DFT results

Calculations on a surface O atom (bonded to Ge, and to Zr of the adsorbate; level with the adsorbate-free surface's top heavy atom) beside the adsorbed product of the step O-H* + ZrCp(NMe2)3 → O-Zr(C5H5)(NMe2)2* + HNMe2 on Ge(100)-(2×1) with every dimer capped by one OH and one H, the OH groups aligned on one side of the row (coverage 0.78 per nm²) with r2SCAN+rVV10 (remark: the product may have lower forms) yield a d(O–Ge) of 1.76 Å and an interatomic distance of the O-Zr bond (substrate to adsorbate) of 1.96 Å.